First-principles data

MgMnP2O7 (P21/c)
functional: r2SCAN+U
elastic constant C11: 224 GPa
elastic constant C12: 92.8 GPa
elastic constant C13: 73.8 GPa
elastic constant C22: 203 GPa
elastic constant C23: 76.5 GPa
elastic constant C33: 164 GPa